[r²SCAN] MgPb2SnTe4 in P2/m, neutral Mg self-interstitial (Mg_{i}), 32-atom supercell, referenced to the pure elements (remark: doubtful): energy of formation = 1.2 eV
[r2SCAN+SOC] MgLa2Ge2 in P4/mbm, neutral Mg vacancy, 30-atom cell, from the pure elements (remark: doubtful: it includes the strain energy of another functional's geometry): energy of formation = 1.6 eV
[rev-vdW-DF2] H6LiNa2Rh in P-3m1, neutral Li self-interstitial (Li_{i}), 60-atom supercell, referenced to the pure elements (remark: doubtful: it includes the strain energy of another functional's geometry): energy of formation = 0.2 eV
[r²SCAN] As3Ba2Pd3 in Immm, neutral As-site vacancy (V_{As}) (3-fold site), 32-atom supercell, referenced to the pure elements: energy of formation = 2.0 eV
[SevenNet-l3i5 (machine-learned potential)] Al7Co5Ni2 in P-1, neutral Ni-site vacancy (V_{Ni}), 28-atom supercell, referenced to the pure elements: energy of formation = 1.0 eV
[SevenNet-0 (machine-learned potential)] ordered GaP0.25As0.5Sb0.25 in Amm2, neutral antisite As on the P sublattice (As_{P}), 32-atom supercell, referenced to the pure elements: energy of formation = 0.1 eV
[GGA-PBEsol] Cs3FO4S in P-43m, neutral O self-interstitial (O_{i}), 36-atom supercell, referenced to the pure elements: energy of formation = 3.2 eV
[MACE-MPA-0 (machine-learned potential)] S5SeZn6 in P31m, neutral Zn-site vacancy (V_{Zn}) (site 2 of 3), 36-atom supercell, referenced to the pure elements: energy of formation = 3.2 eV